Calculations on a surface Mo atom (bonded to 10 Mo, and to N and Sn of the adsorbate; 0.2 Å above the adsorbate-free surface's top heavy atom; one of 3 alike) beside reacted Sn(NMe2)4 (split into C4H12N2Sn (on Mo) and 2 × C2H6N (on Mo)) on bare Mo(110) surface (coverage 0.89 per nm²) with r²SCAN+rVV10 (remark: other products may be lower) yield a lower end of the Mo–Mo bond-length range of 2.67 Å, a longest Mo–Mo bond length of 3.28 Å, a d(Mo–N_ads) of 2.27 Å and a d(Mo–Sn_ads) of 3.06 Å.